layer of atomic F on the Pt(111) surface, 10.6 F atoms per nm²; r2SCAN+rVV10 on rescaled rev-vdW-DF2 geometries (remark: the same calculation in rev-vdW-DF2 missed its lab check on pure metals); mean adsorption energy per F atom (F taken from gaseous HF minus ½ H2, negative if exothermic) 0.77 eV
layer of atomic F on the Al/Sc-terminated Al3Sc(111) surface, 4.6 F atoms per nm²; BEEF-vdW on rescaled rev-vdW-DF2 geometries (remark: the same calculation in rev-vdW-DF2 missed its lab check on pure metals); mean adsorption energy per F atom (F taken from gaseous HF minus ½ H2, negative if exothermic) -1.77 eV